Simulation summary

compound & symmetry & system & functional & remark & result \\
\hline
AgIn$_{5}$ (110) & P4/mmm, No. 123 & thickness t = 4.6 Å & HSE06 hybrid DFT & doubtful: it includes the strain energy of another functional's geometry & surface energy 0.51 J/m2 \\
Hf$_{4}$AuC$_{2}$S & P$\bar{6}$m2, No. 187 & neutral interstitial Kr, relative to the pure elements, supercell of 32 atoms & r2SCAN meta-GGA & doubtful: it includes the strain energy of another functional's geometry & defect formation enthalpy ΔH$_{f}$ 7.58 eV \\
Hf3SnSe8 & P2/m & neutral H interstitial, 24-atom cell, from the pure elements & r2SCAN+D3(BJ) & - & defect formation enthalpy ΔH$_{f}$ 0.47 eV \\
Cd4Zn6Te3SSe6 & Pm & - & Stillinger-Weber (force field) & - & bulk elastic modulus 64 GPa \\
MgNiSi & P4/nmm & (100) surface, 5.8 Å film & GGA-PBEsol & - & surface energy 1.40 J/m2 \\
LaCoN$_{3}$ (100) & P$\bar{1}$, No. 2 & thickness t = 8.1 Å & HSE06 hybrid DFT & - & mean nearest-neighbour (NN) spacing 1.643 Å; slab thickness between the outermost nuclei 7.097 Å; minimum distance between any two atoms 1.147 Å \\
AuAgIn & I4mm & (110) surface, 4.5 Å film & HSE06 hybrid DFT & doubtful: it includes the strain energy of another functional's geometry & surface energy 0.60 J/m2 \\
Cd$_{3}$Sn$_{3}$WO$_{12}$ & R3, No. 146 & neutral O self-interstitial, relative to the pure elements, supercell of 38 atoms & vdW-DF2 & doubtful: it includes the strain energy of another functional's geometry & defect formation enthalpy ΔH$_{f}$ 1.98 eV \\
bismuth disulfide (BiS$_{2}$) & C2/m, No. 12 & Bi-site Pb (site 1 of 2), sublattice concentration 1/12 & r2SCAN+D3(BJ) & - & a 15.74 Å; cell length b 4.026 Å; c lattice constant 11.39 Å; average distance from the impurity site to the 5 nearest atoms 2.911 Å; volumetric strain based on volume per atom -0.195 % \\
Y3Zn2Si4 & C2/m & - & PET-OMat-S (machine-learned potential) & without LO-TO splitting & maximum zone-center phonon frequency (no LO-TO splitting) 423 cm⁻¹ \\
SnGe$_{4}$C & Cm, No. 8 & - & HSE06 hybrid DFT & - & calculated bandgap 0.00 eV \\
Cu$_{6}$NbO$_{8}$ & Fm$\bar{3}$m, No. 225 & neutral Cu monovacancy, relative to the pure elements, supercell of 30 atoms & HSE06 hybrid DFT & doubtful: it includes the strain energy of another functional's geometry & defect formation enthalpy ΔH$_{f}$ -0.14 eV \\
CuAsTe$_{3}$ (110) & Cmc2$_{1}$, No. 36 & thickness t = 12.4 Å & DFT-LDA & doubtful: it includes the strain energy of another functional's geometry & surface energy 0.31 J/m2 \\
Pt$_{8}$Sn (001) & I4/mmm, No. 139 & thickness t = 7.9 Å & GGA-PBEsol & - & surface energy 1.95 J/m2 \\
Cs2Li3GaO4 & Ibam & neutral Li vacancy (site 1 of 2), 40-atom cell & r2SCAN meta-GGA & - & net spin magnetization integrated over the cell 1 μ_B; largest local magnetic moment (spin contribution) 0.107 μ_B \\
Ga$_{3}$AlAs$_{2}$Sb$_{2}$ (010) & Cm, No. 8 & thickness t = 8.4 Å & r2SCAN meta-GGA & - & valence band maximum below the vacuum level 5.05 eV \\